[r²SCAN] K₃ReH₆ (space group Fm-3m): net magnetization = 0.00 μB per atom
[r²SCAN] Sc₂O (space group R-3m): net magnetization = 0.00 μB per atom
[r²SCAN] CaPdH₂ (space group Pmma): net magnetization = 0.00 μB per atom
[r²SCAN] Mg₂MnH₇ (space group P4₂nm): net magnetization = 0.00 μB per atom
[r²SCAN+rVV10] K₂PdS₂ (space group Immm): net magnetization = 0.00 μB per atom
[r²SCAN] SrPbLuSbO6 (space group R3): net magnetization = 0.00 μB per atom
[GGA-PBE] triiron tetraselenide (space group Pmm2): net magnetization = 0.00 μB per atom; vs observed: Fe3Se4 (ordered NiAs type, C2/m): saturation moment per atom 0.0986 μB
[r²SCAN] Lu₂O₂Te (space group I4/mmm): net magnetization = 0.00 μB per atom
[r²SCAN] Ra2FeMoO6 (space group Fm-3m): net magnetization = 0.40 μB per atom
[GGA-PBE] CsTlI₄ (space group P6₂22): net magnetization = 0.00 μB per atom
[GGA-PBE] ZnMnO3 (space group R3c): net magnetization = 0.00 μB per atom
[HSE] Ba2AcBiO6 (space group I4/m): net magnetization = 0.00 μB per atom
[GGA-PBE] CaReB₄ (space group Cmmm): net magnetization = 0.00 μB per atom
[r²SCAN+rVV10] TlPbSbO₃ (space group P-1): net magnetization = 0.00 μB per atom
[r²SCAN+U] Ag₆V₂F₉ (space group C2/c) (remark: the magnetic order is undecided): net magnetization = 0.23 μB per atom
[r²SCAN] Li₂PdCuH₆ (space group Fm-3m): net magnetization = 0.00 μB per atom